Simulation summary

m-HfO₂, Ag_Hf, charge +2, spin 1/2, about C1 symmetry, nucleus: Hf with 7 O at 2.02 to 2.24 Å, 2.15 Å from the atom with the most spin
functional: r2SCAN on HSE06 geometries
local spin population from Voronoi analysis: -0.011 electrons

the reaction RhCl(CO)2* → RhCl(CO)* + CO* on Rh(211) precovered with 7.5 CO per nm², 1.07 nm² cell
functional: r2SCAN+rVV10//rev-vdW-DF2
remark: the same calculation in rev-vdW-DF2 missed its lab check on clean surfaces' barriers; the saddle has no imaginary mode on a rigid slab; the saddle is mainly another motion than the bond's breaking; the slab's lower magnetic state isn't used
activation barrier relative to the adsorbed reactant: 0.05 eV
TS energy shift, covered minus clean surface, gas-referenced: 0.93 eV

a-In-Ga-O (cation ratio In:Ga = 1:5), Ga atom (bonded to 4 O; 3.60 Å from the defect) at interstitial H (charge -1; as H on metal; nearest metals Ga at 1.7 Å, In at 1.8 Å, Ga at 2.3 Å, In at 2.8 Å and Ga at 3.6 Å)
functional: LAK on r2SCAN geometries
remark: such values missed their lab check; a learned potential made the glass; usually not the lowest form at this charge; the sign means little, as η is near 1
⁷¹Ga NMR quadrupolar coupling parameter C_Q: 21.1 MHz

gas-phase proton-transfer reaction Al(C₂H₅)(CH₃O)₂ + CH₃OH → Al(CH₃O)₃ + C₂H₆
functional: ωB97M-V//ωB97X-D3(BJ)
Eckart-barrier tunneling enhancement factor at the highest saddle point at 100 °C: 1
Eckart-barrier tunneling enhancement factor at the highest saddle point at 200 °C: 1
Eckart-barrier tunneling enhancement factor at the highest saddle point at 300 °C: 1
Eckart-barrier tunneling enhancement factor at the highest saddle point at 400 °C: 1